Relaxed structures from a DFT study of HBr adsorbed on fluorinated bixbyite In2O3(111), with 10.1 F per nm²

They can include metastable forms and reference structures, such as a clean host or a free molecule. Learned potentials proposed many of the starting structures, and made any amorphous part.

A slab (BrF18HIn48O63), relaxed in r2SCAN+rVV10 with the first 40 atoms held:
131
Lattice="14.3236 0 0 -7.1618 12.4046 0 0 0 26" pbc="T T F"
O -0.072 6.263 5
O 1.769 9.211 5
O -1.705 9.331 5
O 3.417 6.011 5.369
O -3.668 6.436 5.37
O 0.243 12.359 5.369
O 10.505 0.03 5.508
O 8.788 2.981 5.468
O 1.933 3.287 5.507
O 5.347 3.3 5.468
O 7.343 6.12 5.468
O 9.039 9.083 5.508
In -0.003 8.268 5.784
In 6.966 1.944 5.857
In 9.152 5.06 5.857
In 5.36 5.396 5.857
In -1.804 5.543 5.966
In 3.259 8.071 5.965
In -1.462 11.191 5.966
In 10.611 2.016 6.104
In 3.6 2.203 6.105
In 1.517 5.307 6.093
In 7.268 8.181 6.105
In -3.327 8.433 6.094
In 1.802 11.065 6.093
In 0.326 2.225 6.333
In -5.4 11.005 6.333
In 5.066 11.575 6.333
O 1.904 0.682 6.372
O 12.775 1.308 6.37
O 6.798 10.41 6.373
O 5.116 0.781 6.595
O 11.085 4.04 6.595
O 5.277 7.579 6.595
O -0.346 4.232 6.854
O 3.665 9.989 6.854
O -3.326 10.585 6.854
O 1.596 7.308 7.069
O -1.633 7.364 7.07
O 0.03 10.133 7.069
O 7.243 2.207 7.923
O 5.409 5.043 7.942
O 8.801 5.146 7.921
O 10.554 1.813 8.21
O 3.435 2.373 8.215
O 7.463 8.186 8.229
O 1.988 11.609 8.345
O 1.913 4.911 8.381
O -3.926 8.29 8.367
O 0.305 1.999 8.5
O -5.61 11.132 8.484
O 5.314 11.675 8.47
In 2.053 0.836 8.837
In 5.349 1.297 8.769
In 12.58 1.349 8.782
In 10.513 4.039 8.753
In 5.596 7.087 8.786
In 6.865 10.193 8.834
In 7.137 4.067 8.967
In 0.016 4.182 8.993
In -3.579 10.3 8.98
In 3.563 10.321 8.976
In 8.737 1.156 9.091
In 8.926 6.946 9.127
In 1.76 6.985 9.113
In -2.067 7.394 9.123
In 0.26 10.485 9.136
In 3.777 4.266 9.188
O -1.946 3.404 9.548
O 5.187 9.043 9.534
O -3.24 12.329 9.496
O 6.861 0.102 9.646
O -0.293 6.328 9.599
O -1.584 9.477 9.569
O 1.822 9.049 9.732
O 10.781 5.927 9.787
O 3.797 6.476 9.76
O 7.092 5.929 9.909
O 5.476 3.084 9.952
O 8.932 3.257 9.952
O 1.762 0.804 10.928
O 12.739 0.93 10.891
O 7.178 10.456 10.975
O 3.727 10.784 11.047
O 9.092 0.828 11.145
O 0.146 4.049 11.147
O -3.821 10.178 11.146
O 3.268 4.059 11.236
O 8.791 7.524 11.218
F 1.678 6.459 11.302
O -2.025 7.484 11.529
O 0.172 10.579 11.531
In -1.602 2.956 11.677
F 5.944 7.484 11.694
In -1.696 9.51 11.737
In -3.662 12.294 11.72
In 0.087 0.034 11.837
In 7.151 0.23 11.846
In -0.371 6.172 11.797
In 5.353 9.521 11.779
F 7.11 3.615 11.927
In 3.722 6.422 11.912
In 2.004 9.588 11.916
O 5.227 0.995 11.967
In 7.417 5.928 11.979
In 10.538 6.47 11.957
In 10.901 0.194 12.072
In 9.129 2.934 12.073
In 4.946 3.045 12.128
F 5.386 5.235 12.226
In 8.79 9.411 12.151
F -2.178 4.965 12.357
O 9.224 5.014 12.516
F 0.298 8.179 12.528
O 3.616 8.419 12.456
O 11.024 2.231 12.626
In 1.684 3.693 12.552
F 0.016 2.016 12.922
F -2.216 10.998 13.046
F -5.432 11.465 13.001
F 5.547 11.619 12.969
F 2.897 2.118 13.102
F 2.397 11.304 13.221
F 7.931 1.571 13.29
F -4.124 8.22 13.287
F 7.02 9.197 13.251
F 0.301 5.092 13.474
F 2.87 5.301 13.467
F 6.96 5.897 14.157
H 6.44 5.066 14.392
Br 5.435 3.395 14.674

A slab (BrF18HIn48O63), relaxed in r2SCAN+rVV10 with the first 40 atoms held:
131
Lattice="14.3236 0 0 -7.1618 12.4046 0 0 0 26" pbc="T T F"
O -0.072 6.263 5
O 1.769 9.211 5
O -1.705 9.331 5
O 3.417 6.011 5.369
O -3.668 6.436 5.37
O 0.243 12.359 5.369
O 10.505 0.03 5.508
O 8.788 2.981 5.468
O 1.933 3.287 5.507
O 5.347 3.3 5.468
O 7.343 6.12 5.468
O 9.039 9.083 5.508
In -0.003 8.268 5.784
In 6.966 1.944 5.857
In 9.152 5.06 5.857
In 5.36 5.396 5.857
In -1.804 5.543 5.966
In 3.259 8.071 5.965
In -1.462 11.191 5.966
In 10.611 2.016 6.104
In 3.6 2.203 6.105
In 1.517 5.307 6.093
In 7.268 8.181 6.105
In -3.327 8.433 6.094
In 1.802 11.065 6.093
In 0.326 2.225 6.333
In -5.4 11.005 6.333
In 5.066 11.575 6.333
O 1.904 0.682 6.372
O 12.775 1.308 6.37
O 6.798 10.41 6.373
O 5.116 0.781 6.595
O 11.085 4.04 6.595
O 5.277 7.579 6.595
O -0.346 4.232 6.854
O 3.665 9.989 6.854
O -3.326 10.585 6.854
O 1.596 7.308 7.069
O -1.633 7.364 7.07
O 0.03 10.133 7.069
O 7.243 2.176 7.925
O 5.421 5.036 7.924
O 8.79 5.137 7.926
O 10.554 1.805 8.222
O 3.434 2.369 8.217
O 7.462 8.178 8.228
O 1.902 4.914 8.366
O -3.933 8.29 8.354
O 1.988 11.629 8.378
O 0.312 1.997 8.506
O -5.605 11.141 8.494
O 5.32 11.67 8.47
In 5.362 1.282 8.739
In 12.58 1.348 8.789
In 10.482 4.006 8.804
In 5.596 7.084 8.771
In 6.872 10.193 8.836
In 2.055 0.841 8.855
In 7.168 4.045 8.956
In 0.005 4.185 8.991
In -3.572 10.284 8.971
In 3.57 10.324 8.977
In 3.772 4.293 9.121
In 8.92 6.934 9.122
In 1.763 6.989 9.117
In -2.066 7.386 9.108
In 0.275 10.489 9.137
In 8.747 1.172 9.187
O 5.204 9.036 9.55
O -3.232 12.317 9.483
O -1.943 3.401 9.56
O -0.282 6.327 9.594
O -1.572 9.472 9.553
O 6.844 0.104 9.684
O 10.79 5.93 9.738
O 3.804 6.479 9.743
O 1.844 9.047 9.718
O 5.464 3.096 9.9
O 7.037 5.899 9.918
O 8.893 3.21 10.002
O 12.787 0.931 10.891
O 1.823 0.853 10.982
O 7.197 10.459 10.972
O 3.746 10.783 11.043
O -3.796 10.146 11.145
O 0.16 4.056 11.15
O 3.274 4.174 11.204
O 8.755 7.533 11.183
O 9.059 0.842 11.271
F 1.686 6.503 11.321
O -2.036 7.465 11.488
O 0.21 10.549 11.491
In -1.595 2.951 11.688
F 5.85 7.356 11.731
In -1.64 9.465 11.718
In -3.63 12.226 11.678
In 0.117 0.037 11.837
In -0.376 6.17 11.786
In 5.358 9.492 11.768
In 7.09 0.178 11.868
In 3.764 6.373 11.914
In 10.524 6.468 11.907
In 2.03 9.569 11.913
O 5.167 1.032 12.005
In 4.904 3.056 11.96
In 7.381 5.886 11.973
In 10.91 0.171 12.098
F 7.015 3.484 12.067
In 8.789 9.389 12.134
O 9.212 4.981 12.209
F -2.183 4.963 12.337
In 9.084 2.873 12.396
O 3.626 8.39 12.438
F 0.241 8.186 12.537
O 11.073 2.182 12.648
In 1.686 3.759 12.569
F 5.367 5.116 12.64
F 0.119 2.046 12.925
F -2.1 11.021 12.977
F -5.409 11.437 12.995
F 5.587 11.607 12.963
F 6.992 9.131 13.201
F 3.154 2.481 13.272
F -4.125 8.198 13.259
F 2.462 11.227 13.251
F 7.722 1.346 13.418
F 0.276 5.12 13.482
F 2.837 5.343 13.495
F 7.512 6.115 14.133
H 8.018 5.283 14.503
Br 8.888 3.695 15.001

A slab (BrF18HIn48O63), relaxed in r2SCAN+rVV10 with the first 40 atoms held:
131
Lattice="14.3236 0 0 -7.1618 12.4046 0 0 0 26" pbc="T T F"
O -0.072 6.263 5
O 1.769 9.211 5
O -1.705 9.331 5
O 3.417 6.011 5.369
O -3.668 6.436 5.37
O 0.243 12.359 5.369
O 10.505 0.03 5.508
O 8.788 2.981 5.468
O 1.933 3.287 5.507
O 5.347 3.3 5.468
O 7.343 6.12 5.468
O 9.039 9.083 5.508
In -0.003 8.268 5.784
In 6.966 1.944 5.857
In 9.152 5.06 5.857
In 5.36 5.396 5.857
In -1.804 5.543 5.966
In 3.259 8.071 5.965
In -1.462 11.191 5.966
In 10.611 2.016 6.104
In 3.6 2.203 6.105
In 1.517 5.307 6.093
In 7.268 8.181 6.105
In -3.327 8.433 6.094
In 1.802 11.065 6.093
In 0.326 2.225 6.333
In -5.4 11.005 6.333
In 5.066 11.575 6.333
O 1.904 0.682 6.372
O 12.775 1.308 6.37
O 6.798 10.41 6.373
O 5.116 0.781 6.595
O 11.085 4.04 6.595
O 5.277 7.579 6.595
O -0.346 4.232 6.854
O 3.665 9.989 6.854
O -3.326 10.585 6.854
O 1.596 7.308 7.069
O -1.633 7.364 7.07
O 0.03 10.133 7.069
O 7.265 2.192 7.904
O 5.411 5.054 7.933
O 8.816 5.165 7.92
O 10.543 1.815 8.213
O 3.457 2.367 8.194
O 7.449 8.178 8.237
O 1.97 11.61 8.34
O 1.916 4.921 8.353
O -3.917 8.299 8.375
O 0.306 2.005 8.501
O -5.613 11.156 8.489
O 5.315 11.677 8.466
In 5.356 1.272 8.737
In 12.578 1.352 8.774
In 10.506 4.039 8.758
In 5.563 7.075 8.828
In 6.861 10.19 8.814
In 2.06 0.872 8.881
In 7.165 4.082 8.894
In 0.021 4.19 8.986
In -3.598 10.323 8.986
In 3.551 10.331 8.967
In 8.728 1.153 9.09
In 8.935 6.965 9.13
In -2.035 7.395 9.134
In 0.235 10.477 9.131
In 3.774 4.279 9.152
In 1.831 6.967 9.155
O -1.96 3.407 9.527
O 5.169 9.041 9.529
O -0.233 6.343 9.64
O -1.612 9.487 9.571
O -3.245 12.357 9.556
O 6.855 0.094 9.663
O 1.804 9.051 9.721
O 10.799 5.935 9.786
O 5.561 3.08 9.868
O 7.092 5.916 9.904
O 3.825 6.4 9.89
O 8.904 3.269 9.963
O 12.719 0.936 10.887
O 1.713 0.805 10.968
O 3.125 3.503 10.974
O 7.158 10.432 10.955
O 3.706 10.829 11.014
O 9.074 0.849 11.144
O 0.107 3.993 11.115
O -3.86 10.198 11.148
O 8.79 7.51 11.22
F 1.806 6.273 11.401
O -1.983 7.471 11.554
O 0.09 10.553 11.563
In -1.646 2.963 11.658
F 5.871 7.417 11.735
In -1.796 9.517 11.738
In 5.328 9.518 11.748
In -0.292 6.143 11.829
In -3.694 12.331 11.801
In -7.12 12.393 11.827
In 7.181 0.204 11.882
In 4.905 2.971 11.875
In 10.553 6.455 11.949
In 1.951 9.627 11.884
In 7.397 5.894 11.953
In 10.887 0.205 12.067
O 5.272 0.98 12.067
In 9.098 2.914 12.084
F 7.031 3.508 12.153
F 5.31 5.07 12.184
In 8.771 9.391 12.153
In 3.756 6.497 12.305
In 1.648 3.397 12.416
F -2.158 4.972 12.381
O 3.573 8.533 12.39
O 9.211 4.986 12.468
F 0.419 8.104 12.518
O 11.007 2.234 12.633
F 0.004 1.966 12.938
F -5.478 11.436 13.015
F 5.514 11.608 12.966
F 2.994 1.905 13.132
F -2.312 10.999 13.077
F 6.984 9.202 13.222
F 2.313 11.354 13.177
F 3.02 4.729 13.303
F -4.087 8.23 13.258
F 7.982 1.503 13.359
F 0.406 4.987 13.429
F 7.247 6.361 14.037
H 6.294 6.601 14.385
Br 4.551 6.864 14.869

A slab (BrF18HIn48O63), relaxed in r2SCAN+rVV10 with the first 40 atoms held:
131
Lattice="14.3236 0 0 -7.1618 12.4046 0 0 0 26" pbc="T T F"
O -0.072 6.263 5
O 1.769 9.211 5
O -1.705 9.331 5
O 3.417 6.011 5.369
O -3.668 6.436 5.37
O 0.243 12.359 5.369
O 10.505 0.03 5.508
O 8.788 2.981 5.468
O 1.933 3.287 5.507
O 5.347 3.3 5.468
O 7.343 6.12 5.468
O 9.039 9.083 5.508
In -0.003 8.268 5.784
In 6.966 1.944 5.857
In 9.152 5.06 5.857
In 5.36 5.396 5.857
In -1.804 5.543 5.966
In 3.259 8.071 5.965
In -1.462 11.191 5.966
In 10.611 2.016 6.104
In 3.6 2.203 6.105
In 1.517 5.307 6.093
In 7.268 8.181 6.105
In -3.327 8.433 6.094
In 1.802 11.065 6.093
In 0.326 2.225 6.333
In -5.4 11.005 6.333
In 5.066 11.575 6.333
O 1.904 0.682 6.372
O 12.775 1.308 6.37
O 6.798 10.41 6.373
O 5.116 0.781 6.595
O 11.085 4.04 6.595
O 5.277 7.579 6.595
O -0.346 4.232 6.854
O 3.665 9.989 6.854
O -3.326 10.585 6.854
O 1.596 7.308 7.069
O -1.633 7.364 7.07
O 0.03 10.133 7.069
O 7.241 2.195 7.92
O 5.435 5.051 7.936
O 8.79 5.144 7.925
O 10.555 1.809 8.212
O 3.438 2.375 8.216
O 7.466 8.165 8.242
O 1.907 4.916 8.357
O -3.939 8.284 8.355
O 1.977 11.609 8.351
O 0.321 1.995 8.503
O -5.607 11.15 8.489
O 5.311 11.672 8.466
In 5.36 1.285 8.736
In 12.587 1.344 8.773
In 10.512 4.035 8.768
In 5.616 7.082 8.811
In 6.87 10.191 8.826
In 2.061 0.844 8.866
In 7.16 4.073 8.952
In 0.015 4.186 8.983
In -3.584 10.284 8.977
In 3.56 10.322 8.976
In 8.738 1.15 9.102
In 3.774 4.3 9.12
In 1.761 6.993 9.116
In -2.092 7.376 9.123
In 0.249 10.482 9.142
In 8.931 6.928 9.171
O -1.931 3.389 9.536
O 5.19 9.045 9.528
O -3.225 12.328 9.496
O -0.289 6.326 9.581
O -1.588 9.472 9.566
O 6.85 0.109 9.674
O 3.796 6.48 9.739
O 1.818 9.056 9.728
O 10.778 5.907 9.776
O 5.474 3.092 9.896
O 8.91 3.219 9.947
O 7.077 5.885 9.988
O 12.796 0.923 10.875
O 7.188 10.463 10.948
O 1.835 0.871 10.999
O 3.733 10.777 11.049
O 0.182 4.05 11.132
O -3.831 10.171 11.133
O 9.093 0.811 11.167
O 3.287 4.166 11.196
O 8.827 7.521 11.222
F 1.679 6.48 11.311
O -2.059 7.463 11.48
O 0.162 10.568 11.533
F 5.79 7.368 11.631
In -1.57 2.927 11.657
In -1.71 9.473 11.738
In -3.612 12.24 11.696
In 0.125 0.021 11.833
In -0.386 6.178 11.762
In 5.328 9.478 11.754
In 7.149 0.215 11.868
In 3.761 6.376 11.923
In 1.991 9.572 11.918
O 5.224 1.039 12.048
In 4.929 3.071 11.956
F 7.036 3.534 12.047
In 10.922 0.172 12.089
In 9.137 2.89 12.069
In 7.4 5.916 12.086
In 10.526 6.466 12.065
F -2.166 4.914 12.213
In 8.75 9.382 12.162
O 9.251 4.924 12.421
O 3.582 8.392 12.446
In 1.692 3.731 12.539
F 0.241 8.175 12.524
O 11.056 2.198 12.616
F 5.327 5.109 12.683
F 0.114 2.053 12.926
F -2.183 11.02 13.011
F -5.425 11.448 12.999
F 5.572 11.685 12.978
F 6.906 9.275 13.188
F 2.395 11.285 13.222
F 7.928 1.532 13.332
F 3.168 2.464 13.256
F -4.072 8.361 13.265
F 0.201 5.081 13.485
F 2.766 5.334 13.479
F 7.536 6.713 13.875
H -1.3 5.612 14.697
Br -2.411 6.496 14.907

A slab (BrF18HIn48O63), relaxed in r2SCAN+rVV10 with the first 40 atoms held:
131
Lattice="14.3236 0 0 -7.1618 12.4046 0 0 0 26" pbc="T T F"
O -0.072 6.263 5
O 1.769 9.211 5
O -1.705 9.331 5
O 3.417 6.011 5.369
O -3.668 6.436 5.37
O 0.243 12.359 5.369
O 10.505 0.03 5.508
O 8.788 2.981 5.468
O 1.933 3.287 5.507
O 5.347 3.3 5.468
O 7.343 6.12 5.468
O 9.039 9.083 5.508
In -0.003 8.268 5.784
In 6.966 1.944 5.857
In 9.152 5.06 5.857
In 5.36 5.396 5.857
In -1.804 5.543 5.966
In 3.259 8.071 5.965
In -1.462 11.191 5.966
In 10.611 2.016 6.104
In 3.6 2.203 6.105
In 1.517 5.307 6.093
In 7.268 8.181 6.105
In -3.327 8.433 6.094
In 1.802 11.065 6.093
In 0.326 2.225 6.333
In -5.4 11.005 6.333
In 5.066 11.575 6.333
O 1.904 0.682 6.372
O 12.775 1.308 6.37
O 6.798 10.41 6.373
O 5.116 0.781 6.595
O 11.085 4.04 6.595
O 5.277 7.579 6.595
O -0.346 4.232 6.854
O 3.665 9.989 6.854
O -3.326 10.585 6.854
O 1.596 7.308 7.069
O -1.633 7.364 7.07
O 0.03 10.133 7.069
O 7.232 2.202 7.937
O 5.437 5.05 7.941
O 8.802 5.143 7.914
O 10.538 1.805 8.224
O 3.462 2.39 8.236
O 7.455 8.188 8.226
O -3.911 8.279 8.314
O 1.948 4.898 8.39
O 1.966 11.611 8.383
O 0.305 2.005 8.492
O -5.631 11.131 8.47
O 5.3 11.673 8.466
In 10.543 4.038 8.726
In 2.043 0.833 8.825
In 5.341 1.305 8.798
In 12.578 1.342 8.783
In 5.613 7.099 8.786
In 6.854 10.197 8.85
In 7.148 4.096 8.941
In 0.035 4.181 8.991
In -3.628 10.287 8.981
In 3.54 10.317 8.973
In 8.714 1.144 9.139
In 1.798 6.97 9.12
In 8.954 6.954 9.072
In -2.038 7.394 9.116
In 3.818 4.278 9.205
In 0.222 10.445 9.153
O 5.16 9.048 9.528
O -3.271 12.327 9.462
O 6.854 0.084 9.642
O -1.928 3.401 9.555
O -0.249 6.311 9.581
O -1.647 9.487 9.57
O 10.809 5.908 9.75
O 1.802 9.027 9.731
O 3.844 6.462 9.77
O 8.934 3.252 9.903
O 5.541 3.126 10.002
O 7.117 5.945 9.95
O 1.685 0.793 10.907
O 12.695 0.923 10.879
O 7.136 10.44 10.971
O 3.651 10.805 11.039
O 8.941 7.624 11.081
O -3.932 10.196 11.14
O 0.196 4.034 11.152
O 8.959 0.889 11.327
O 3.404 4.158 11.311
F 1.754 6.37 11.308
O -1.95 7.451 11.444
O 0.079 10.501 11.534
In -1.557 2.933 11.679
F 5.868 7.493 11.695
In -3.764 12.274 11.701
In 7.011 0.163 11.825
O 5.117 0.977 11.839
In -0.312 6.169 11.783
In -1.891 9.495 11.759
In 5.267 9.558 11.765
In -7.129 12.401 11.848
In 9.243 3.024 11.948
In 3.838 6.354 11.943
In -3.741 6.491 11.906
In 1.938 9.533 11.934
In 7.506 6.186 12.009
In 10.842 0.192 12.099
In 5.001 3.017 12.162
F 7.21 2.762 12.259
F -2.162 4.958 12.338
In 8.704 9.324 12.307
O 9.194 5.032 12.424
O 3.583 8.379 12.418
F 5.677 5.159 12.479
O 11.03 2.245 12.623
In 1.736 3.751 12.559
F 0.38 8.083 12.587
F -0.023 1.982 12.926
F -2.265 11.055 13.034
F -5.486 11.43 13.024
F 5.45 11.739 13.004
F 2.851 2.12 13.052
F -3.743 8.391 13.114
F 2.368 11.253 13.232
F 6.781 9.51 13.271
F 0.353 5.099 13.481
F 2.982 5.28 13.544
F 8.134 7.444 13.518
F 7.201 0.603 13.983
H 6.579 1.337 14.294
Br 5.416 2.838 14.744

A slab (BrF18HIn48O63), relaxed in r2SCAN+rVV10 with the first 40 atoms held:
131
Lattice="14.3236 0 0 -7.1618 12.4046 0 0 0 26" pbc="T T F"
O -0.072 6.263 5
O 1.769 9.211 5
O -1.705 9.331 5
O 3.417 6.011 5.369
O -3.668 6.436 5.37
O 0.243 12.359 5.369
O 10.505 0.03 5.508
O 8.788 2.981 5.468
O 1.933 3.287 5.507
O 5.347 3.3 5.468
O 7.343 6.12 5.468
O 9.039 9.083 5.508
In -0.003 8.268 5.784
In 6.966 1.944 5.857
In 9.152 5.06 5.857
In 5.36 5.396 5.857
In -1.804 5.543 5.966
In 3.259 8.071 5.965
In -1.462 11.191 5.966
In 10.611 2.016 6.104
In 3.6 2.203 6.105
In 1.517 5.307 6.093
In 7.268 8.181 6.105
In -3.327 8.433 6.094
In 1.802 11.065 6.093
In 0.326 2.225 6.333
In -5.4 11.005 6.333
In 5.066 11.575 6.333
O 1.904 0.682 6.372
O 12.775 1.308 6.37
O 6.798 10.41 6.373
O 5.116 0.781 6.595
O 11.085 4.04 6.595
O 5.277 7.579 6.595
O -0.346 4.232 6.854
O 3.665 9.989 6.854
O -3.326 10.585 6.854
O 1.596 7.308 7.069
O -1.633 7.364 7.07
O 0.03 10.133 7.069
O 7.237 2.202 7.918
O 5.423 5.05 7.937
O 8.791 5.145 7.923
O 10.56 1.816 8.214
O 3.432 2.373 8.218
O 7.461 8.169 8.236
O 1.981 11.617 8.344
O 1.901 4.915 8.367
O -3.934 8.28 8.355
O 0.318 1.997 8.509
O -5.604 11.142 8.488
O 5.314 11.675 8.465
In 5.356 1.286 8.734
In 12.587 1.347 8.784
In 10.514 4.027 8.763
In 5.609 7.084 8.807
In 6.869 10.192 8.829
In 2.061 0.837 8.863
In 7.152 4.076 8.948
In 0.022 4.177 9.009
In -3.583 10.279 8.978
In 3.562 10.325 8.972
In 8.737 1.156 9.097
In 3.76 4.299 9.14
In 8.92 6.932 9.149
In 1.759 6.996 9.117
In -2.079 7.381 9.118
In 0.254 10.491 9.138
O 5.189 9.047 9.526
O -3.22 12.318 9.492
O -1.928 3.402 9.562
O -0.287 6.317 9.585
O -1.581 9.471 9.562
O 6.853 0.118 9.664
O 3.794 6.48 9.738
O 1.82 9.06 9.72
O 10.78 5.906 9.764
O 5.458 3.097 9.893
O 8.908 3.226 9.942
O 7.072 5.886 9.981
O 12.774 0.926 10.879
O 1.832 0.832 10.983
O 7.195 10.454 10.951
O 3.732 10.785 11.039
O -3.816 10.154 11.143
O 9.094 0.821 11.16
O 0.185 4.055 11.197
O 3.256 4.18 11.229
O 8.808 7.526 11.196
F 1.683 6.541 11.318
O -2.056 7.459 11.473
O 0.176 10.584 11.512
F 5.794 7.383 11.62
In -1.573 2.942 11.69
In -1.682 9.471 11.733
In -3.608 12.233 11.69
In 0.117 0.013 11.822
In -0.383 6.19 11.766
In 5.34 9.493 11.76
In 7.154 0.224 11.862
In 4.914 3.067 11.945
In 3.771 6.398 11.916
In 2.002 9.584 11.91
O 5.229 1.032 12.033
F 7.032 3.505 12.037
In 10.514 6.441 11.96
In 10.924 0.18 12.078
In 9.13 2.889 12.067
In 7.391 5.919 12.081
In 8.779 9.366 12.176
F -2.171 4.952 12.342
O 9.241 4.926 12.414
O 3.595 8.414 12.449
F 0.21 8.222 12.526
O 11.046 2.206 12.623
F 5.342 5.106 12.643
In 1.695 3.792 12.668
F 0.058 1.971 12.908
F -2.171 11.009 13.015
F -5.411 11.434 13.006
F 5.561 11.646 12.966
F 3.193 2.411 13.215
F 6.94 9.263 13.193
F 2.397 11.297 13.217
F 7.937 1.521 13.34
F -4.046 8.241 13.252
F 0.262 5.253 13.496
F 2.845 5.401 13.516
F 7.469 6.675 13.889
H 2.057 2.134 15.588
Br 1.305 3.342 15.554

A slab (BrF18HIn48O63), relaxed in r2SCAN+rVV10 with the first 40 atoms held:
131
Lattice="14.3236 0 0 -7.1618 12.4046 0 0 0 26" pbc="T T F"
O -0.072 6.263 5
O 1.769 9.211 5
O -1.705 9.331 5
O 3.417 6.011 5.369
O -3.668 6.436 5.37
O 0.243 12.359 5.369
O 10.505 0.03 5.508
O 8.788 2.981 5.468
O 1.933 3.287 5.507
O 5.347 3.3 5.468
O 7.343 6.12 5.468
O 9.039 9.083 5.508
In -0.003 8.268 5.784
In 6.966 1.944 5.857
In 9.152 5.06 5.857
In 5.36 5.396 5.857
In -1.804 5.543 5.966
In 3.259 8.071 5.965
In -1.462 11.191 5.966
In 10.611 2.016 6.104
In 3.6 2.203 6.105
In 1.517 5.307 6.093
In 7.268 8.181 6.105
In -3.327 8.433 6.094
In 1.802 11.065 6.093
In 0.326 2.225 6.333
In -5.4 11.005 6.333
In 5.066 11.575 6.333
O 1.904 0.682 6.372
O 12.775 1.308 6.37
O 6.798 10.41 6.373
O 5.116 0.781 6.595
O 11.085 4.04 6.595
O 5.277 7.579 6.595
O -0.346 4.232 6.854
O 3.665 9.989 6.854
O -3.326 10.585 6.854
O 1.596 7.308 7.069
O -1.633 7.364 7.07
O 0.03 10.133 7.069
O 7.253 2.188 7.932
O 5.446 5.054 7.938
O 8.796 5.131 7.927
O 10.537 1.807 8.232
O 3.444 2.372 8.216
O 7.463 8.168 8.237
O 1.916 4.918 8.351
O -3.935 8.265 8.351
O 1.975 11.635 8.387
O 0.318 2.001 8.499
O -5.611 11.134 8.483
O 5.313 11.678 8.46
In 5.358 1.28 8.741
In 2.056 0.836 8.842
In 12.582 1.35 8.776
In 10.505 4.014 8.768
In 5.623 7.084 8.812
In 6.865 10.196 8.825
In 7.162 4.072 8.961
In 0.025 4.19 8.982
In -3.583 10.267 8.963
In 3.558 10.329 8.97
In 3.781 4.292 9.12
In 8.919 6.923 9.145
In 1.773 6.993 9.116
In -2.071 7.374 9.115
In 0.261 10.481 9.146
In 8.723 1.156 9.201
O -1.927 3.409 9.533
O 5.187 9.054 9.525
O -3.243 12.304 9.459
O -0.273 6.33 9.587
O -1.585 9.463 9.554
O 6.838 0.107 9.687
O 3.811 6.467 9.738
O 1.841 9.049 9.716
O 10.78 5.906 9.77
O 5.49 3.094 9.903
O 8.912 3.219 9.985
O 7.101 5.893 10
O 12.79 0.933 10.867
O 1.801 0.843 10.963
O 7.187 10.466 10.951
O 3.717 10.829 11.027
O 0.176 4.074 11.141
O -3.83 10.118 11.121
O 3.244 4.114 11.17
O 8.802 7.549 11.201
F 1.708 6.492 11.322
O 8.97 0.865 11.369
O -2.034 7.447 11.477
O 0.195 10.552 11.48
F 5.792 7.417 11.6
In -1.544 2.954 11.653
In -1.648 9.447 11.723
In -3.687 12.174 11.66
In 0.102 0.031 11.819
In -0.358 6.175 11.78
In 5.323 9.534 11.751
In 7.005 0.189 11.895
In 4.872 2.99 11.936
In 3.8 6.383 11.898
In 10.533 6.446 11.944
In 2.013 9.59 11.92
O 5.076 0.97 11.965
In 10.894 0.195 12.125
In 9.169 2.941 12.132
In 7.409 6.076 12.126
In 8.78 9.391 12.164
F 7.012 2.809 12.269
F 5.462 5.001 12.349
F -2.162 4.963 12.357
O 9.19 4.975 12.367
O 3.607 8.407 12.419
F 0.237 8.181 12.534
O 11.102 2.228 12.562
In 1.705 3.758 12.565
F 0.13 2.053 12.911
F -2.156 10.971 12.977
F -5.424 11.437 12.997
F 5.567 11.653 12.963
F 6.943 9.23 13.171
F 3.15 2.478 13.296
F -4.073 8.219 13.25
F 2.528 11.221 13.277
F 0.338 5.139 13.476
F 2.947 5.32 13.47
F 7.31 0.443 13.925
H 8.1 1.341 14.118
F 8.823 2.138 14.131
Br 7.204 6.458 14.587
